Simulation summary

| Compound | Space group | System | Functional | Remark | Net moment [μB per atom] | observed |
|---|---|---|---|---|---|---|
| rhombohedral FeBiO3 | No. 161 | at 4.5 gigapascals | DFT-HSE06 | - | 0.00 | FeBiO3 (perovskite): saturation moment per atom = 0.01 μB (in a saturating field, 5 K, weak ferromagnetism of canted antiferromagnet, epitaxial film, SQUID magnetometry) |
| NdOBr | No. 67 | +0.75% uniaxial deformation along [100] | PBE0 | - | 0.00 | - |
| cadmium nickel zinc oxide CdNi3Zn4O8 | No. 156 | - | PBE+U | - | 0.38 | - |
| lutetium cobalt boride LuCo4B4 | No. 137 | - | DFT-PBE | - | 0.00 | - |
| hexagonal close-packed Ni | - | - | WC | - | 0.65 | Ni (fcc, Fm-3m): saturation moment per atom = 0.615 μB (ground state) |
| Ge2VSbTe5 | No. 156 | (0001)-plane biaxial strain: -1.5% | DFT (LDA) | - | 0.23 | - |
| Cr2HF | No. 115 | at 6 gigapascals | DFT (LDA) | not the ground state | 0.00 | - |
| chromium niobium vanadium nitride CrNbVN3 | No. 190 | - | DFT-PBEsol | - | 0.21 | - |
| zinc vanadium chromium oxide Zn2V2CrO8 | No. 64 | - | DFT-r2SCAN | - | 0.31 | - |
| potassium calcium cobalt fluoride KCaCoF6 | No. 1 | - | PBE+U | - | 0.44 | - |
| intermetallic Hf3NbFe8 | No. 156 | FM | DFT-PBE | - | 1.04 | - |
| VO2(B) | C2/m | +3.6% shear strain between [010] and [001] | DFT-PBEsol | - | 0.33 | - |
| M'-TaDyO4 | - | - | DFT-PBE | - | 0.83 | - |
| LiCr2InF8 | I422 | +1.2% biaxial strain in the (001) plane | DFT-PBE | - | 0.67 | - |
| Heusler Co2MnGa | Fm-3m | +3% uniaxial strain along [110] | DFT-PBEsol | - | 1.02 | unstrained Co2MnGa (cubic Heusler, Fm-3m): saturation moment per atom = 1 μB |
| gold cobalt fluoride AuCoF3 | No. 167 | - | PBE+U | - | 0.60 | - |
| cobalt palladium gallium nitride Co6PdGaN2 | No. 123 | [110]–[001] shear strain: +1.5% | DFT-PBEsol | - | 0.67 | - |
| titanium niobium chromium nitride Ti2Nb3CrN6 | No. 156 | +2% uniaxial deformation along [11-20] | DFT-PBE | - | 0.18 | - |
| L12 MnPt3 | No. 221 | antiferromagnetic order between adjacent (001) planes | DFT-PBEsol | - | 0.00 | MnPt3 (Cu3Au type, Pm-3m): saturation moment per atom = 1.03 μB (77 K) |
| TiBiFe2O6 | R3 | - | DFT-PBEsol | not the ground state | 0.90 | - |
| MnFe2Co4Ni5 | Pmmm | +3.6% uniaxial strain along [001], other dimensions held | vdW-DF | - | 1.44 | - |
| intermetallic CoPt3Cu3 | No. 44 | (001)-plane biaxial strain: +1.5% | DFT-PBEsol | - | 0.31 | - |
| intermetallic FeRhPtAl | No. 47 | - | DFT-PBEsol | - | 0.94 | - |
| titanium vanadium oxide Ti3VO6 | No. 146 | - | rev-vdW-DF2 | - | 0.09 | - |